gas-phase dissociative ionization e⁻ + AlCl2(NHtBu) → AlCl(NHtBu) + Cl⁺ + 2 e⁻
functional: PBE0-D3(BJ)//ωB97X-D3(BJ)
remark: not checked against measurements
thermodynamic energy threshold E_thr at 0 K: 17.89 eV

Ti(C2H5)(CH3)Cl2 adsorbed on Al-terminated γ-TiAl(110)
functional: RPBE//rev-vdW-DF2
remark: the same calculation in rev-vdW-DF2 missed its lab check
energy of formation from Ti(s), CH4(g), HCl(g) and H2(g): -0.88 eV

monoclinic (P21/c) ZrO2 where Y and Ge occupy 6.25% and 3.12% of the cation sites and compensating vacancies occupy 1.56% of the O sites, relaxed lattice parameters and positions (zero stress), one Zr29Y2GeO63 SQS, no configurational averaging
functional: r2SCAN
remark: not checked against measurements
average high-frequency dielectric constant ε∞: 4.72

KAu4In2 in I4/mcm, #140, r2SCAN lattice parameters and atomic positions
functional: PBEsol + Boltzmann transport with a constant relaxation time
remark: the same calculation in r2SCAN missed its lab check on Hall coefficients for a constant mean free path; so anisotropic that a polycrystal's value can lie far from the mean
low-field Hall coefficient R0 for H ∥ a at T = 295 K: -0.851 ×10⁻¹⁰ m³/C
ordinary Hall coefficient R0 in the low-field limit (T = 295 K, H ∥ c, negative for electrons): 7.69 ×10⁻¹⁰ m³/C
ordinary Hall coefficient R0 in the weak-field limit at 295 K, averaged over directions (negative for electron-like carriers): 2.00 ×10⁻¹⁰ m³/C

β-Si3N4, point defect Sb_Si, total magnetic moment 0 μB for q = +1 and 1 μB for q = 0
functional: HISS
remark: one charge is never the lowest (negative U); such values missed their lab check
relaxation energy in charge state +1, from the equilibrium geometry of charge state 0: 1.43 eV
S (q = +1, from the q = 0 geometry): 31
effective vibrational energy ħΩ of the charge +1 state along the +1/0 configuration coordinate: 41 meV
relaxation energy in charge state 0, from the equilibrium geometry of charge state +1: 1.34 eV
S (q = 0, from the q = +1 geometry): 29
effective vibrational energy ħΩ of the charge 0 state along the +1/0 configuration coordinate: 42 meV

chlorine–argon neutral-atom pair in isolation, energies in the center-of-mass system, collision at zero impact parameter, lowest state found
functional: scalar-relativistic CCSD(T)
remark: not checked against measurements
minimum interatomic separation R_min in a collision at 1 eV: 2.227 Å
minimum interatomic separation R_min in a collision at 3 eV: 1.934 Å
minimum interatomic separation R_min in a collision at 10 eV: 1.589 Å
minimum interatomic separation R_min in a collision at 30 eV: 1.256 Å
minimum interatomic separation R_min in a collision at 100 eV: 0.967 Å
minimum interatomic separation R_min in a collision at 300 eV: 0.701 Å

the reactant complex of the gas-phase reaction MoO2Br2 + Si(OCH3)(OSiH3)3 → MoO(OSi(OSiH3)3)(CH3O)Br2, singlet; second reactant: a molecular model of a methoxy group; surface modeled: silica
functional: PW6B95-D3(BJ)//ωB97X-D3(BJ)
remark: not checked against measurements
ΔH(298 K) relative to separated reactants: -54.9 kJ/mol

subsurface chlorine occupying an interstitial position in Al-terminated theta-CuAl2(001), 1.4 Cl nm⁻², minimum-energy site for 2.15 Å ≤ depth ≤ 4.3 Å
functional: rev-vdW-DF2
remark: this method missed its lab check on pure metals; metastable, as a structure with a displaced host atom lies lower
absorption energy of chlorine with respect to gaseous HCl minus half a molecule of H2 (negative values are exothermic): 2.11 eV
relative energy vs. surface Cl: 3.69 eV